{"compound": "K2MnVBr6 (potassium manganese vanadium bromide)", "space_group": "P2_1/c", "method": "hybrid DFT (HSE06)", "calculated VBM–CBM gap [eV]": 3.43}
{"compound": "Ra2CmOsO6", "space_group": "Fm-3m", "method": "hybrid DFT (HSE06)", "calculated VBM–CBM gap [eV]": 1.76}
{"compound": "Bi2O3", "space_group": "R-3c", "method": "DFT (r2SCAN)", "calculated VBM–CBM gap [eV]": 2.60, "experimental value": "Bi2O3 (phase not stated): band gap 2.8 eV (n-type electrode)"}
{"compound": "Ca2BiFeO6", "space_group": "C2/m", "method": "r2SCAN+U", "calculated VBM–CBM gap [eV]": 1.34}
{"compound": "SrLaAl3O7", "space_group": "Cmm2", "method": "hybrid DFT (HSE06)", "calculated VBM–CBM gap [eV]": 6.10}
{"compound": "PdRb2ICl3", "space_group": "Amm2", "method": "hybrid DFT (HSE06)", "calculated VBM–CBM gap [eV]": 2.17}
{"compound": "Sr4BiSbBr2", "space_group": "P2/m", "method": "hybrid DFT (HSE06)", "calculated VBM–CBM gap [eV]": 1.34}
{"compound": "Y2ScVO6", "space_group": "R3", "method": "hybrid DFT (HSE06)", "calculated VBM–CBM gap [eV]": 3.09}
{"compound": "Pa2SCl8", "space_group": "C2/m", "method": "hybrid DFT (HSE06)", "calculated VBM–CBM gap [eV]": 2.66}
{"compound": "Y-Sc-Pd compound Y3Sc4Pd4", "space_group": "Immm", "method": "DFT (r2SCAN)", "calculated VBM–CBM gap [eV]": 0.00}
{"compound": "Pb2GeI6", "space_group": "R-3m", "method": "hybrid DFT (HSE06)", "calculated VBM–CBM gap [eV]": 2.43}
{"compound": "C8H6Cd2I4N4", "space_group": "P21/c", "method": "r2SCAN+rVV10", "calculated VBM–CBM gap [eV]": 1.66}